Simulation summary

Formula  Case  Theory  Result
first-order saddle point on the gas-phase protolysis pathway from Al(CH₃)I₂ + HI to AlI₃ + CH₄  singlet path  ωB97X-D3(BJ)  H-C distance (forming bond) 1.67 Å; H–C Mayer bond order (forming bond) 0.18
the reactant complex of the gas-phase protolysis TaH3Cp2 + HCOOH → TaH3(HCOO)Cp + CpH  singlet  ωB97X-D3(BJ)  H–C distance (bond formed in the reaction) 2.89 Å; bond order (Mayer) of the H–C bond formed on going from reactants to products 0.00
product complex of the gas-phase protolysis Ru(C2H5)Cp(CO)2 + PH3 → Ru(C2H5)(PH2)(CO)2 + CpH  singlet  ωB97X-D3(BJ)  H–C distance (bond formed in the reaction) 1.10 Å; bond order (Mayer) of the H–C bond formed on going from reactants to products 0.92
reactant complex of the gas-phase protolysis TaH3Cp2 + HI → TaH3CpI + CpH  singlet  ωB97X-D3(BJ)  H–C distance (bond formed in the reaction) 2.75 Å; bond order (Mayer) of the H–C bond formed on going from reactants to products 0.00